Task: estimate the OFR2 result for tetragonal CaFeNiAs2 [I-4m2, #119] (remark: not the ground state).
Answer: DOS within ~0.2 eV of EF 0.557 states/eV per atom, spin polarisation of the electronic states near the Fermi level -2.03 % and largest local magnetic moment (spin contribution) 1.996 Bohr magnetons

Q: What does rev-vdW-DF2 give for HfAuAg [P4/nmm]?
A: The DOS within ~0.2 eV of EF is 0.459 states/eV per atom.

Task: estimate the HSE03+SOC result for monoclinic W2GeSi3(001) surface [P2_1/m, #11] (thickness t = 7.9 Å).
Answer: DOS within ~0.2 eV of EF 0.397 states/eV per atom

Q: What does mBEEF give for tetragonal Pt5Al(110) surface [P4/mmm, #123] (thickness t = 3.9 Å)?
A: The DOS within ~0.2 eV of EF is 1.097 states/eV per atom.

Q: What does r²SCAN give for tetragonal V5Cr4(110) surface [I4/mmm, #139] (thickness t = 18.4 Å)?
A: The DOS within ~0.2 eV of EF is 0.992 states/eV per atom.

Q: What does HSE give for tetragonal Ir3Ge(101) surface [I4/mcm, #140] (thickness t = 4.4 Å)?
A: The DOS within ~0.2 eV of EF is 0.528 states/eV per atom.

Q: What does HSE12s give for cubic AuSb(110) surface [Fm-3m, #225] (thickness t = 4.0 Å)?
A: The DOS within ~0.2 eV of EF is 0.665 states/eV per atom.

Task: estimate the HSE12s result for tetragonal NbNi(110) surface [P4/mmm, #123] (thickness t = 13.4 Å).
Answer: DOS within ~0.2 eV of EF 0.759 states/eV per atom